crystal & case & functional & remark & thermodynamic transition level ε(0/-1) relative to the 4H-SiC valence band maximum [eV] \\
\hline
interstitial hydrogen close to the interface of SiO2 with the (1-100) face of 4H-SiC & 0.1 Å into the 4H-SiC from interface 1, bonded to 1 O at charge +1, bonded to 1 O at charge -1 & r²SCAN & one site in one model; the H stays a proton, with its electrons on the stack's own atoms; its depth differs with its charge; the same calculation in HSE06 missed its lab check & 1.96 \\